{"formula": "vapor-phase conversion of CuCl into Cu(SiH2Cl)Cl2 via SiH2Cl2 oxidative addition", "xc": "ωB97X-D3(BJ)", "remark": "a species has a lower, rearranged form; a species is a high-lying triplet, not what would really form", "Hirshfeld charge at the Cu center of the product [e]": 0.47}
{"formula": "aqueous half-reaction [Ce(OH)4(H2O)2] + H⁺ + e⁻ ⇌ [Ce(OH)3(H2O)3]", "xc": "ωB97M-V/C-PCM//B3LYP-D4 with no outer waters", "remark": "the same calculation in ωB97M-V/SMD missed its lab check", "E⁰ vs. standard hydrogen electrode [V]": 0.85}